ωB97X-D3(BJ) gives a reaction intermediate for the protolytic cleavage IrF6 + HCl → IrClF5 + HF (gas phase) (quartet, whose only reacting bonds are the old Ir-F and the new H-F) an entropy at 298 K and 1 bar relative to the separated reactants of -101.2 J/(mol K), a F-Cl distance (additional bond between the two reactants) of 2.38 Å, a F-Cl Mayer bond order (additional bond between the two reactants) of 0.20, a total Hirshfeld charge on the first reactant's atoms of -0.24 e and a net spin population on the first reactant's atoms of 2.15. ωB97X-D3(BJ) predicts that the reactant complex of the gas-phase reaction Si(CH3)3(NHSi(CH3)3) + B(OH)(OSiH3)2 → Si(CH3)3(OB(OSiH3)2) + Si(CH3)3(NH2) (singlet; second reactant: a molecular model of boron's hydroxyl; surface modeled: silica) has an entropy at 298 K and 1 bar relative to the separated reactants of -176.4 J/(mol K) and a total Hirshfeld charge on the first reactant's atoms of 0.09 e. ωB97X-D3(BJ) predicts that an intermediate of the gas-phase ligand exchange Ni(CH2CHCH2)2 + Al(CH3)3 → Ni(CH2CHCH2)(CH3) + Al(CH2CHCH2)(CH3)2 (singlet, with both the old and the new bonds) has an entropy at 298 K and 1 bar relative to the separated reactants of -190.4 J/(mol K), a Ni-Al distance (additional bond between the two reactants) of 2.62 Å, a Ni-Al Mayer bond order (additional bond between the two reactants) of 0.16 and a total Hirshfeld charge on the first reactant's atoms of 0.14 e. ωB97X-D3(BJ) predicts that the precursor complex for the gas-phase MoF5 + SiCl2 → Mo(SiCl2F)F4 insertion (doublet state) has an entropy at 298 K and 1 bar relative to the separated reactants of -173.5 J/(mol K), a Mo-Cl distance (additional bond between the two reactants) of 2.41 Å, a Mo-Cl Mayer bond order (additional bond between the two reactants) of 0.77, a total Hirshfeld charge on the first reactant's atoms of 0.01 e and a net spin population on the first reactant's atoms of 0.95. ωB97X-D3(BJ) gives the reactant-side complex (gas-phase protolysis, CuI + N2H4 → Cu(NH2NH) + HI) (in the singlet electronic state) an entropy at 298 K and 1 bar relative to the separated reactants of -135.6 J/(mol K) and a total Hirshfeld charge on the first reactant's atoms of -0.22 e. ωB97X-D3(BJ) predicts that a ligand-transfer intermediate in the gas-phase reaction IrCl3 + Al(CH3)3 → Ir(CH3)Cl2 + Al(CH3)2Cl (triplet, with both the old and the new bonds, off the path) has an entropy at 298 K and 1 bar relative to the separated reactants of -178.4 J/(mol K), a Ir-Al distance (additional bond between the two reactants) of 2.70 Å, a Ir-Al Mayer bond order (additional bond between the two reactants) of 0.24, a total Hirshfeld charge on the first reactant's atoms of -0.12 e and a net spin population on the first reactant's atoms of 1.91. ωB97X-D3(BJ) predicts that the reactant complex of the gas-phase reaction HfI4 + SiH3OH → Hf(OSiH3)I3 + HI (singlet; second reactant: a molecular model of a lone silanol, in its smallest model; surface modeled: silica) has an entropy at 298 K and 1 bar relative to the separated reactants of -145.9 J/(mol K) and a total Hirshfeld charge on the first reactant's atoms of -0.14 e. ωB97X-D3(BJ) predicts that the product complex of the gas-phase silylation Ti(N(CH3)2)2Cl2 + SiH4 → Ti(N(CH3)2)(SiH3)Cl2 + HN(CH3)2 (in the singlet electronic state) has an entropy at 298 K and 1 bar relative to the separated reactants of -155.4 J/(mol K) and a total Hirshfeld charge on the first reactant's atoms of 0.00 e. ωB97X-D3(BJ) predicts that a ligand-transfer intermediate in the gas-phase reaction AlF3 + TiCl4 → AlClF2 + TiCl3F (2S+1 = 1, both reactant-side and product-side bonds present) has an entropy at 298 K and 1 bar relative to the separated reactants of -148.5 J/(mol K) and a total Hirshfeld charge on the first reactant's atoms of -0.16 e. ωB97X-D3(BJ) gives the association complex formed by PtF6 and AlCl3 in the gas phase before they exchange ligands to yield PtClF5 and AlCl2F (on the triplet surface) an entropy at 298 K and 1 bar relative to the separated reactants of -150.5 J/(mol K), a F-Al distance (additional bond between the two reactants) of 1.80 Å, a total Hirshfeld charge on the first reactant's atoms of -0.57 e and a net spin population on the first reactant's atoms of 0.00. ωB97X-D3(BJ) gives the reactant complex of the gas-phase reaction CoCp(CO) + SiH3NHSiH3 → CoH(N(SiH3)2)Cp(CO) (triplet; second reactant: a molecular model of an imide bridge; surface modeled: silicon nitride) an entropy at 298 K and 1 bar relative to the separated reactants of -173.7 J/(mol K), a Co-Si distance (additional bond between the two reactants) of 2.60 Å, a Co-Si Mayer bond order (additional bond between the two reactants) of 0.23, a Co-H distance (additional bond between the two reactants) of 1.95 Å, a Co-H Mayer bond order (additional bond between the two reactants) of 0.17 and a total Hirshfeld charge on the first reactant's atoms of -0.13 e. ωB97X-D3(BJ) gives the gas-phase AlF3 + Zn(C2H5)2 ligand-exchange product complex before dissociation into Al(C2H5)F2 and Zn(C2H5)F (in the singlet electronic state) an entropy at 298 K and 1 bar relative to the separated reactants of -159.1 J/(mol K), a F-Zn distance (additional bond between the two reactants) of 2.00 Å, a F-Zn Mayer bond order (additional bond between the two reactants) of 0.34 and a total Hirshfeld charge on the first reactant's atoms of -0.26 e. ωB97X-D3(BJ) gives the product-side complex along the gas-phase abstraction path from MoO2Br2 + CH3 to MoO2Br + CH3Br (doublet state) an entropy at 298 K and 1 bar relative to the separated reactants of -123.9 J/(mol K), a total Hirshfeld charge on the first reactant's atoms of -0.18 e and a net spin population on the first reactant's atoms of 0.98. ωB97X-D3(BJ) predicts that the gas-phase AlF3 + Al(CH3)3 ligand-exchange product complex before dissociation into Al(CH3)F2 and Al(CH3)2F (in the singlet electronic state) has an entropy at 298 K and 1 bar relative to the separated reactants of -165.0 J/(mol K), a F-Al distance (additional bond between the two reactants) of 1.85 Å, a F-Al Mayer bond order (additional bond between the two reactants) of 0.53 and a total Hirshfeld charge on the first reactant's atoms of -0.06 e. ωB97X-D3(BJ) predicts that a ligand-transfer intermediate in the gas-phase reaction RhCl(PF3)2 + BH3 → RhH(PF3)2 + BH2Cl (2S+1 = 1, both reactant-side and product-side bonds present) has an entropy at 298 K and 1 bar relative to the separated reactants of -152.6 J/(mol K), a Rh-B distance (additional bond between the two reactants) of 2.43 Å, a Rh-B Mayer bond order (additional bond between the two reactants) of 0.23 and a total Hirshfeld charge on the first reactant's atoms of 0.20 e. ωB97X-D3(BJ) predicts that the gas-phase SiBr4 + AlCl3 ligand-exchange product complex before dissociation into SiBr3Cl and AlBrCl2 (in the singlet electronic state) has an entropy at 298 K and 1 bar relative to the separated reactants of -145.6 J/(mol K), a Br-Al distance (additional bond between the two reactants) of 2.62 Å, a Br-Al Mayer bond order (additional bond between the two reactants) of 0.42 and a total Hirshfeld charge on the first reactant's atoms of 0.12 e. ωB97X-D3(BJ) (ωB97X-V for some structures) predicts that the product complex of the gas-phase ligand exchange MoF6 + Al(N(CH3)2)3 → Mo(N(CH3)2)F5 + Al(N(CH3)2)2F (singlet) has an entropy at 298 K and 1 bar relative to the separated reactants of -139.8 J/(mol K). ωB97X-D3(BJ) predicts that the gas-phase NbI5 + AlH(CH3)2 ligand-exchange product complex before dissociation into NbHI4 and Al(CH3)2I (in the singlet electronic state) has an entropy at 298 K and 1 bar relative to the separated reactants of -178.0 J/(mol K), a I-Al distance (additional bond between the two reactants) of 2.64 Å, a I-Al Mayer bond order (additional bond between the two reactants) of 0.61 and a total Hirshfeld charge on the first reactant's atoms of 0.07 e. ωB97X-D3(BJ) gives the gas-phase WOF4 + Zn(C2H5)2 ligand-exchange product complex before dissociation into WO(C2H5)F3 and Zn(C2H5)F (in the singlet electronic state) an entropy at 298 K and 1 bar relative to the separated reactants of -162.7 J/(mol K), a F-Zn distance (additional bond between the two reactants) of 2.07 Å, a F-Zn Mayer bond order (additional bond between the two reactants) of 0.28 and a total Hirshfeld charge on the first reactant's atoms of -0.34 e. ωB97X-D3(BJ) predicts that the reactant complex of the gas-phase protolysis Ir(C2H4)2Cp + HCOOH → Ir(C2H4)2(HCOO) + CpH (in the singlet electronic state) has an entropy at 298 K and 1 bar relative to the separated reactants of -161.6 J/(mol K) and a total Hirshfeld charge on the first reactant's atoms of 0.06 e. ωB97X-D3(BJ) predicts that the reactant complex of the gas-phase reaction Mo(MeCp)(CO)2(NO) + Si(OH)4 → Mo(OSi(OH)3)(CO)2(NO) + MeCpH (singlet; second reactant: a molecular model of a silanol, in a model with no Si-H; surface modeled: silica; MeCpH: 1-methylcyclopentadiene) has an entropy at 298 K and 1 bar relative to the separated reactants of -170.8 J/(mol K) and a total Hirshfeld charge on the first reactant's atoms of 0.05 e. ωB97X-D3(BJ) predicts that the association complex formed by Al(CH3)2Cl and Al(C2H5)3 in the gas phase before they exchange ligands to yield Al(C2H5)(CH3)2 and Al(C2H5)2Cl (in the singlet electronic state) has an entropy at 298 K and 1 bar relative to the separated reactants of -211.8 J/(mol K), a Al-Al distance (additional bond between the two reactants) of 2.53 Å, a Al-Al Mayer bond order (additional bond between the two reactants) of 0.23, a C-Al distance (additional bond between the two reactants) of 2.15 Å, a C-Al Mayer bond order (additional bond between the two reactants) of 0.59 and a total Hirshfeld charge on the first reactant's atoms of -0.05 e. ωB97X-D3(BJ) predicts that the entrance-channel complex of the gas-phase HfI4 + Si(OOH)(OSiH3)3 → Hf(OOSi(OSiH3)3)I3 + HI reaction (singlet; second reactant: a molecular model of a hydroperoxide; surface modeled: silica) has an entropy at 298 K and 1 bar relative to the separated reactants of -217.1 J/(mol K), a Hf-O distance (shorter additional bond between the two reactants) of 2.32 Å, a Hf-O Mayer bond order (shorter additional bond between the two reactants) of 0.34, a Hf-O distance (longer additional bond between the two reactants) of 2.34 Å, a Hf-O Mayer bond order (longer additional bond between the two reactants) of 0.28 and a total Hirshfeld charge on the first reactant's atoms of -0.15 e. ωB97X-D3(BJ) predicts that the gas-phase RhCl(CO)2 + AlI3 ligand-exchange product complex before dissociation into RhI(CO)2 and AlClI2 (in the singlet electronic state) has an entropy at 298 K and 1 bar relative to the separated reactants of -181.8 J/(mol K), a Rh-I distance (additional bond between the two reactants) of 2.66 Å, a Rh-I Mayer bond order (additional bond between the two reactants) of 0.58 and a total Hirshfeld charge on the first reactant's atoms of -0.04 e.